Simulation summary

Formula; Space group; Theory; DOS within ~0.4 eV of E_F [states/eV per atom]
Hf3CoGe2 (hafnium cobalt germanide); Pnma; r²SCAN+rVV10; 0.572